cubic GaP, In_Ga defect by HSE (remark: shallow levels aren't counted) -> energetically favoured charge state throughout the gap 0 e